Calculated properties

Formula & Symmetry & Case & Method & Result \\
\hline
As2O6Sr & P63/mcm, #193 & (10-11) facet, top layer O, then O and As & r²SCAN & O surface-atom displacement along the outward normal, referenced to the slab center 0.29 Å \\
CuGaS4Zn2 & I-42m, #121 & (0 0 1) facet, top layer a half layer of Zn, then 2 S & r²SCAN & Zn surface-atom displacement along the outward normal, referenced to the slab center -1.10 Å \\